DFT results

According to DFT-r2SCAN, MoHf10Ge5 [Pm] (middle pair) has a d_min(Mo–Mo) of 4.146 Å.

According to DFT-r2SCAN, Hf7Nb12Mo2W7C21 [P1] (close pair) has a d_min(Mo–Mo) of 3.109 Å.

According to DFT-r2SCAN, Hf2Zr5MoC4N4 [Cm] (far pair) has a d_min(Mo–Mo) of 4.102 Å.

According to r²SCAN+rVV10, W5MoS3Te9 [P3] (close pair) has a d_min(Mo–Mo) of 3.439 Å.